| Formula | Symmetry | Theory | Remark | Formation energy per atom [eV per atom] |
|---|---|---|---|---|
| MnCr$_6$Al$_6$ | Immm | GGA-PBEsol | doubtful | 0.09 |